Computed values

| Compound | Space group | Theory | Result |
|---|---|---|---|
| ordered KMgSb0.5P0.5 | P4mm, no. 99 | r2SCAN+rVV10 shifted to the HSE06 gap | refractive index at 589 nm (E ⊥ c) 2.94; nc(589 nm) 2.88 |
| LaCo2Ge | P63/mmc | r2SCAN | avg. Bader charge (La) 1.34 e; avg. Bader charge (Co) -0.33 e; avg. Bader charge (Ge) -0.68 e |
| VNi12Sb3 | P4/mmm, no. 123 | r2SCAN | main component Vzz of the EFG tensor at V 1.08 ×10²¹ V/m²; EFG asymmetry parameter η at the V site 0.00; magnitude of CQ(V) 1.36 MHz; highest-frequency V NQR line 0.292 MHz |
| K6TeO6 | R-3, no. 148 | r2SCAN+SOC | valence-band spin splitting Δv 0.00 meV; α (VB spin splitting) 0.00 eV Å; spin splitting of the conduction band 0.00 meV; conduction-band spin-splitting constant α 0.00 eV Å |
| Ni9IrPt2 | P4/mmm, no. 123 | r2SCAN | DOS at EF 1.20 per eV per atom |
| BaSrSbI | R3m, no. 160 | r2SCAN+rVV10 | nearest-neighbour bond length d(Sr–Sb) 3.25 angstrom; nearest-neighbour bond length d(Ba–Sb) 3.37 angstrom; nearest-neighbour bond length d(Sr–I) 3.59 angstrom |
| ScNiRuAl | F-43m, no. 216 | r2SCAN | imaginary dielectric function ε2 (interband only) at 3 eV 13; imaginary dielectric function ε2 (interband only) at 5 eV 16 |
| Hf4Ru3Cu | Pmmm, no. 47 | r2SCAN | B0 188 GPa |
| Mn2FeAl | Pmmm, no. 47 | r2SCAN | real relative permittivity (n² − k²) at 633 nm -2.1; Im(ε) at 633 nm 23 |
| InAs3O9 | Cc, no. 9 | r2SCAN | stiffness matrix element C11 87.4 GPa; stiffness matrix element C12 39.0 GPa; stiffness matrix element C13 19.1 GPa; stiffness matrix element C22 86.5 GPa; stiffness matrix element C23 27.9 GPa; stiffness matrix element C33 54.3 GPa |
| NbNi4Zn5 | P4/mmm, no. 123 | r2SCAN | stiffness matrix element C11 189 GPa; stiffness matrix element C12 162 GPa; stiffness matrix element C13 159 GPa; stiffness matrix element C33 170 GPa; stiffness matrix element C44 125 GPa; stiffness matrix element C66 96.1 GPa |
| Ba2BiFeO6 | Fm-3m, no. 225 | r2SCAN+U | main component Vzz of the EFG tensor at O 12.4 ×10²¹ V/m²; EFG asymmetry parameter η at the O site 0.00; magnitude of CQ(O) 7.70 MHz; highest-frequency O NQR line 2.31 MHz |